First-principles data

Task: estimate the r²SCAN+rVV10 result for AgInSn$_{2}$Se$_{6}$ (C2/c, #15).
Answer: Ag 4d PDOS per atom integrated over occupied states 9.8, band center ε_4d − E$_{VBM}$ of occupied Ag states -3.32 eV, In 5s PDOS per atom integrated over occupied states 1.0, band center ε_5s − E$_{VBM}$ of occupied In states -6.23 eV, In 5p PDOS per atom integrated over occupied states 1.6 and Sn 5s PDOS per atom integrated over occupied states 1.3

Q: What does r²SCAN give for TaNiRhPd (Pmmm, #47)?
A: The Ta 5d PDOS per atom integrated over occupied states is 3.8, the DOS-weighted average of E − E$_{F}$ over occupied Ta 5d states is -4.05 eV, the Ni 3d PDOS per atom integrated over occupied states is 8.8, the DOS-weighted average of E − E$_{F}$ over occupied Ni 3d states is -2.29 eV, the Rh 4d PDOS per atom integrated over occupied states is 8.3 and the DOS-weighted average of E − E$_{F}$ over occupied Rh 4d states is -3.65 eV.

Task: estimate the r²SCAN result for HfAg2Zn9 (R-3m).
Answer: Hf 5d PDOS per atom integrated over occupied states 3.8, DOS-weighted average of E − E$_{F}$ over occupied Hf 5d states -2.31 eV, Ag 4d PDOS per atom integrated over occupied states 9.9, DOS-weighted average of E − E$_{F}$ over occupied Ag 4d states -5.14 eV, Zn 3d PDOS per atom integrated over occupied states 10 and DOS-weighted average of E − E$_{F}$ over occupied Zn 3d states -8.10 eV

Task: estimate the r²SCAN result for GdPt$_{2}$InSi (P4/nmm, #129).
Answer: Gd 5d PDOS per atom integrated over occupied states 2.0, DOS-weighted average of E − E$_{F}$ over occupied Gd 5d states -2.88 eV, Gd 4f PDOS per atom integrated over occupied states 7.1, DOS-weighted average of E − E$_{F}$ over occupied Gd 4f states -5.66 eV, Pt 5d PDOS per atom integrated over occupied states 9.0 and DOS-weighted average of E − E$_{F}$ over occupied Pt 5d states -3.96 eV

Q: What does r²SCAN give for Sc3Ru3Ge2As (P-62m)?
A: The Sc 3d PDOS per atom integrated over occupied states is 1.9, the DOS-weighted average of E − E$_{F}$ over occupied Sc 3d states is -2.27 eV, the Ru 4d PDOS per atom integrated over occupied states is 7.4, the DOS-weighted average of E − E$_{F}$ over occupied Ru 4d states is -2.38 eV, the Ge 4s PDOS per atom integrated over occupied states is 1.4 and the DOS-weighted average of E − E$_{F}$ over occupied Ge 4s states is -9.16 eV.

Task: estimate the r²SCAN result for Mg$_{5}$CuAu$_{4}$ (P4/mmm, #123).
Answer: Cu 3d PDOS per atom integrated over occupied states 9.9, DOS-weighted average of E − E$_{F}$ over occupied Cu 3d states -3.08 eV, Au 5d PDOS per atom integrated over occupied states 9.8 and DOS-weighted average of E − E$_{F}$ over occupied Au 5d states -5.12 eV

Q: What does r²SCAN give for Ta$_{4}$FeGa (P4/mcc, #124)?
A: The Ta 5d PDOS per atom integrated over occupied states is 4.0, the DOS-weighted average of E − E$_{F}$ over occupied Ta 5d states is -2.07 eV, the Fe 3d PDOS per atom integrated over occupied states is 6.7, the DOS-weighted average of E − E$_{F}$ over occupied Fe 3d states is -2.54 eV, the Ga 4s PDOS per atom integrated over occupied states is 1.0 and the DOS-weighted average of E − E$_{F}$ over occupied Ga 4s states is -7.42 eV.

Q: What does r²SCAN give for Ca2MgNi4As3 (P-4m2)?
A: The Ni 3d PDOS per atom integrated over occupied states is 9.0, the DOS-weighted average of E − E$_{F}$ over occupied Ni 3d states is -1.87 eV, the As 4s PDOS per atom integrated over occupied states is 1.7, the DOS-weighted average of E − E$_{F}$ over occupied As 4s states is -11.89 eV, the As 4p PDOS per atom integrated over occupied states is 4.3 and the DOS-weighted average of E − E$_{F}$ over occupied As 4p states is -4.10 eV.

Task: estimate the r²SCAN result for Ba$_{6}$IrPtAg$_{2}$ (R3, #146).
Answer: Ag 4d PDOS per atom integrated over occupied states 9.9 and DOS-weighted average of E − E$_{F}$ over occupied Ag 4d states -4.83 eV

Q: What does r²SCAN give for BaPt2Sb2 (P21/m)?
A: The Sb 5p PDOS per atom integrated over occupied states is 3.6 and the DOS-weighted average of E − E$_{F}$ over occupied Sb 5p states is -3.67 eV.

Q: What does r²SCAN give for Ni3VTe4 (P-43m)?
A: The Te 5p PDOS per atom integrated over occupied states is 4.3 and the DOS-weighted average of E − E$_{F}$ over occupied Te 5p states is -3.41 eV.

Task: estimate the r²SCAN result for Ca2Pt7InP3 (I-4m2).
Answer: P 3p PDOS per atom integrated over occupied states 3.8 and DOS-weighted average of E − E$_{F}$ over occupied P 3p states -5.01 eV